Q: What does HSE06 hybrid DFT give for tetragonal Mg2Zn4GeO8 (No. 139) (remark: doubtful: it includes the strain energy of another functional's geometry)?
A: The mixing enthalpy with respect to Fm-3m Mg6GeO8 and Fm-3m Zn6GeO8 is -2.300 meV per atom.